First-principles data

## gaseous BMe2(OAc)
PBE0-D3(BJ) results
molecular dipole: 2.81 D
highest occupied molecular orbital (HOMO) energy: -8.40 eV
computed H-L gap: 7.86 eV
zero-point vibrational energy: 342.0 kJ mol⁻¹
absolute entropy at 298 K (standard state): 373 J/(mol K)
harmonic wavenumber of the strongest infrared band: 1607 cm⁻¹

## rhombohedral LiNbO3 (space group R3c, #161), Y at the Li position (Y_Li), in the growth that favours it most, with chemical potentials relative to the elements of -4.99 eV for Y and -1.75 eV for Li
r2SCAN with HSE06 band edges results
remark: not checked against measurements
defect formation energy ΔH_D,q (q = +2, E_F = E_V): -6.61 eV
E_form (E_F at midgap): -1.58 eV

## gas-phase bond fission of CoF2 yielding CoF + F
CCSD(T)//ωB97X-D3(BJ) results
remark: not checked against measurements; a ground state's spin is unsure
dissociation energy at 0 K: 5.54 eV

## Si0.5Ge0.5(100)-(2×1), with one H on each dimer atom, etch step (*Ge)2(*SiH)GeF + HF(g) + H2O(g) → (*Ge)(*SiH)GeF2 + *GeH + H2O(g) (HF breaking the Ge-Ge back bond, with H2O as the proton's relay), 1.22 nm² cell
r2SCAN+rVV10 results
remark: one random arrangement of the alloy
lower bound on the magnitude of the transition-state imaginary frequency: 773 cm⁻¹

## complex of added fluorine and a trivalent silicon center (back-bonded to three C) near the interface in SiO2-covered 4H-SiC(1-100), 0.3 Å into the 4H-SiC from interface 1
HSE06 results
remark: one site in one model
integrated spin density in charge state 0: 0.00 μ_B
nearest-neighbour distance of the F atom (F–Si), q = 0: 1.592 Å
IAO charge of the F atom, charge state 0: -0.52 e

## bare monoclinic HfO2(-111), ordered monolayer of the thiol C12H10S (R-SH → RS* + H*, R = biphenyl-4-yl, H* on a surface anion), 4.58 molecules per nm², 2 per cell
BEEF-vdW on rev-vdW-DF2 geometries results
remark: this kind of calculation missed its lab check; such changes were mostly too negative; protons moved, so the layer isn't quite the equation's product
ΔΦ (vacuum level shift, no band bending): -1.06 eV

## clean β-Ga2O3(010) surface, ligand transfer O* + SO2Cl2 → O-SO2Cl* + Cl*, which hands Cl to a top Ga atom (originally bonded to 3 O), 1.37 nm² cell
transition-state theory on r2SCAN+rVV10 results
remark: not checked against measurements; the surface is metastable, as it has a lower form
log10 of the unimolecular rate constant in s⁻¹ at 150 °C, adsorbed state to transition state: 7.3
log10 of the unimolecular rate constant in s⁻¹ at 250 °C, adsorbed state to transition state: 8.2
log10 of the unimolecular rate constant in s⁻¹ at 350 °C, adsorbed state to transition state: 8.8

## rutile TiO2 (space group P4_2/mnm, #136), vacancy-Al pair (v_O–Al_Ti), charge +2, spin 1/2, about C1 symmetry, nucleus: Ti with 6 O at 1.86 to 2.08 Å, 4.31 Å from the atom with the most spin
PBEsol on HSE06 geometries results
isotropic part of the ⁴⁷Ti hyperfine tensor: -1.43 MHz
⁴⁷Ti anisotropic hyperfine coupling b (A∥ = a + 2b): -0.27 MHz
⁴⁷Ti quadrupolar coupling constant: -13.3 MHz
atomic spin population (Voronoi partitioning): 0.001 electrons

## surface reaction CH3CCH3_ads → CH3CCH2_ads + H_ads on CoSi(100), Co/Si termination
rev-vdW-DF2 results
breaking C-H bond distance at the TS: 1.75 Å
abs(ν_imag) at the TS, rigid slab: 553 cm⁻¹
total net Bader charge of the adsorbed species in the TS geometry: -0.80 e
ZPE difference between transition state and initial state: -0.10 eV

## rutile-based superlattice of TiO2 and SnO2 layered parallel to the (001) plane, 1 and 1 cation planes in turn, stress-free, space group Cmm2, the ideal rutile cell's axes a ≤ b
LDA results
remark: not checked against measurements; undoped rutile TiO2 comes out much too soft
average polar displacement of Ti along a: 0.000 Å
polar displacement parallel to b averaged over titanium sites: 0.000 Å
average Ti polar off-centering along c: 0.094 Å

## gas-phase reaction TeEt2 + HF → TeEtF + C2H6
PBE0-D3(BJ) results
remark: not checked against measurements
reaction enthalpy at 298 K: 10.5 kJ mol⁻¹
reaction entropy at 298 K and 1 bar: 21 J/(mol K)

## alpha-AlF3, interstitial O atom (O_i), with the pure elements as reservoirs
r2SCAN with HSE06 band edges results
remark: a lower state may be missing; not checked against measurements
E_form (E_F at midgap): 3.03 eV
most stable charge state with the Fermi level at midgap: 0.00 e

## am-In2O3, O atom (bonded to 3 In at 2.12 to 2.15 Å), defect-free, quenched sample 2
LAK on r2SCAN geometries results
remark: such values missed their lab check; a learned potential made the glass
nuclear quadrupole coupling constant C_Q of ¹⁷O: 4.20 MHz

## dissociation of adsorbed COOH into CO2* and H* on Si-terminated Mo3Si(110)
RPBE//rev-vdW-DF2 results
activation barrier relative to the adsorbed reactant: 1.14 eV

## OH/4H-SiC(0001) (one adsorbate on each top Si) after OH → Cl substitution at 1.0 nm⁻², 0.98 nm² cell
HSE06//r2SCAN+rVV10 results
remark: on the hexagonally stacked one of this polytype's two terraces; r2SCAN+rVV10 missed its lab check on level shifts; the starting surface has a lower form
highest occupied energy level in the top half of the slab with respect to vacuum: -6.43 eV
LUMO level of the upper half of the slab relative to vacuum: -3.07 eV

## formation of MoNI* and I* from MoNI2* on the Mo/N-terminated β-Mo2N(001) slab
r2SCAN+rVV10//rev-vdW-DF2 results
remark: the same calculation in rev-vdW-DF2 missed its lab check; the saddle has no imaginary mode on a rigid slab
activation barrier relative to the adsorbed reactant: 0.02 eV

## 8-formula-unit anatase TiO2 cell containing 2 Nd_Ti and 1 oxygen vacancy (V_O), lowest arrangement found, stress-free, space group P1, the ideal anatase cell's axes a ≤ b, single domain at 0 K and fixed strain
LDA results
remark: the same calculation in r2SCAN+rVV10 missed its lab check; the anatase cell is probably only metastable; the anatase cell is partly reconstructed
smallest principal value of the zero-frequency dielectric tensor: 14.4
middle eigenvalue of ε_static: 18.8
largest principal static dielectric constant: 21.5

## HfNiAl (space group P-62m, #189), r2SCAN structure
r2SCAN + Boltzmann transport with a constant mean free path results
remark: not checked against measurements
relative resistivity change in a transverse magnetic field (orbital effect, averaged over three axes, B times mean free path of 100 T nm): 1.2 %
relative resistivity change in a transverse magnetic field (orbital effect, averaged over three axes, B times mean free path of 1000 T nm): 41 %
orbital magnetoresistance with field parallel to current (average of three axes, B times mean free path = 100 T nm): 0.48 %
orbital magnetoresistance with field parallel to current (average of three axes, B times mean free path = 1000 T nm): 12 %

## Zr2Al2O7 in non-crystalline form, reaction Al-O + H2O → Al-OH + H-O of one molecule with one Al-O bond, at one 2.08 Å bond picked as typical, with the attacked Al bonded to 5 O, and the leaving O to 2 Al and 2 Zr at angles of 91°, 94° and 109° to the bond, at the transition state
r2SCAN+rVV10 results
remark: a learned potential made the glass; other bonds change too
attacked-Al Bader charge: 2.48 e
Bader effective charge of the departing O atom: -1.42 e
Bader charge on the O atom of the molecule: -1.38 e
net Bader charge on the transferring H: 0.60 e

## near-interface oxygen vacancy in a-ZrO2/a-Al2O3, 4.2 Å into the amorphous Al2O3 from interface 2, at a site bonded to 3 Al
r²SCAN results
remark: one site in one model; includes a wider rearrangement of the stack; a lower structure may be missing; the same calculation in HSE06 missed its lab check
(+2/0) charge transition level above the VBM of amorphous ZrO2: 3.55 eV

## NiSi(111), Ni/Si-terminated: C2H2* → 2 CH*
rev-vdW-DF2 results
remark: not checked against measurements
reaction energy E_rxn, non-interacting separate adsorbates: 0.19 eV

## initially bare Al(111), after adsorbing 10.9 S per nm², 0.83 nm² cell
r2SCAN+rVV10 results
remark: a rebuilt layer, which a real surface needn't reach
no. of broken back bonds (whole cell): 45

## free pair of neutral molybdenum and gold atoms, lowest electronic state found, head-on collision, by centre-of-mass energy
scalar-relativistic r2SCAN results
remark: not checked against measurements
apsis of the collision at 1000 eV: 0.733 Å
apsis of the collision at 3000 eV: 0.536 Å

## K adatom on free-standing 1L 1H-WS2 with a V_W + 3V_S defect complex of adjacent sites, cut from the upper face
rev-vdW-DF2 on r2SCAN+rVV10 geometries results
remark: the same calculation in r2SCAN+rVV10 missed its lab check
binding energy at the global-minimum site with respect to the free atom, positive if bound: 2.61 eV
energy at the top of the pass-through barrier, relative to the atom far from the sheet: 0.71 eV
energy at the most stable site relative to an adatom on the pristine sheet: -1.43 eV
ΔE_TS for passing through the sheet (ref. adatom on pristine sheet): 1.88 eV

## a free-standing (001) film of 3 cation layers cut from monoclinic (P21/c) Hf0.5Zr0.5O2, Hf and Zr in alternate planes, bare
r2SCAN+rVV10 results
remark: not checked against measurements; it may have no barrier to the lower form; only metastable; the k-mesh can miss a band edge
depth of the valence band maximum below the higher of the two surface vacuum levels: 7.38 eV
IE (lower-E_vac face): 7.09 eV
electron affinity (EA) at the higher-vacuum-level face: 3.37 eV
electron affinity relative to the lower of the film's two vacuum levels: 3.09 eV
computed energy band gap (counting any surface states): 4.0 eV

## α-cristobalite SiO2(101) with 4.9 single silanols per nm², etch step (*O)2HfF2 + H2O(g) → (*O)HfF2(OH) + *OH (H2O breaking the Hf-O back bond; once the site has reacted with 1 HF; Hf in place of the reacting Si atom; the site also has a dative bond to *OH), 1.63 nm² cell
rev-vdW-DF2//r2SCAN+rVV10 results
remark: r2SCAN+rVV10 missed its lab check on barriers
reaction barrier measured from the adsorbed initial state: 0.92 eV
barrier height relative to the separated reactants: 0.02 eV
reverse energy barrier ΔE‡ relative to an intermediate: 0.02 eV

## gas-phase reaction Si(CH3)3(N(CH3)2) + Si(NH2)4 → Si(CH3)3(NH2) + Si(NH2)3(N(CH3)2), second reactant: a molecular model of an amino group; surface modeled: silicon nitride
ωB97X-D3(BJ) results
R_Si–N (reacting bond in reactant 1): 1.74 Å
Mayer bond order of the reacting Si-N bond in the first reactant: 1.07
Si partial charge in the first reactant (Hirshfeld scheme): 0.41 e
Si–N interatomic distance for the bond undergoing reaction in the second reactant: 1.72 Å
Mayer bond index for the Si-N bond that reacts in the second reactant: 1.18
Hirshfeld atomic charge q(Si) in the second reactant: 0.46 e

## the gas-phase dissociative electron attachment e⁻ + AsCl → As + Cl⁻
PBE0-D3(BJ)//ωB97X-D3(BJ) results
remark: not checked against measurements
reaction threshold energy from thermochemistry at 0 K: -0.29 eV

## Mn substituting for Ru at the Σ3 (112)[1-10] symmetric tilt grain boundary in CsCl-type RuAl, 2.29 solute atoms per nm²
PBEsol + Landauer transport results
remark: the same calculation in r2SCAN missed its lab check on pure metals' clean boundaries; what a magnetic solute adds depends strongly on the functional; may not be converged
RA_doped − RA_clean: 0.291 fΩ m²
area-normalized resistance: 0.913 fΩ m²
electron reflection coefficient R (mean): 55.6 %
Landauer conductance per unit area: 0.6082 ×10¹⁵ S/m²

## the reaction EtCpH* → (EtCp)* + H* on Al/Ir-terminated IrAl(110), EtCpH: 1-ethylcyclopentadiene
RPBE//rev-vdW-DF2 results
remark: not checked against measurements
reaction energy E_rxn, non-interacting separate adsorbates: 0.05 eV

## the gas-phase ligand exchange BCl3 + AlH(CH3)2 → BHCl2 + Al(CH3)2Cl
transition-state theory with Eckart tunneling on CCSD(T)//ωB97X-D3(BJ) results
remark: not checked against measurements; in ωB97M-V at 300 °C it's limited by collisions, so only an upper bound; overstated, as the saddle lies below the reactants
log₁₀ of the second-order rate constant (cm³ molecule⁻¹ s⁻¹) in the infinite-pressure limit at 100 °C: -9.5
log₁₀ of the second-order rate constant (cm³ molecule⁻¹ s⁻¹) in the infinite-pressure limit at 200 °C: -9.4
log₁₀ of the second-order rate constant (cm³ molecule⁻¹ s⁻¹) in the infinite-pressure limit at 300 °C: -9.4
log₁₀ of the second-order rate constant (cm³ molecule⁻¹ s⁻¹) in the infinite-pressure limit at 400 °C: -9.3

## Al(N(CH3)3) adsorbed on Rh(111)
rev-vdW-DF2 results
smallest bond length between Al of the adsorbate and Rh of the surface: 2.37 Å
adsorbate Al–N bond length: 2.01 Å
adsorbate C–N bond length: 1.49 Å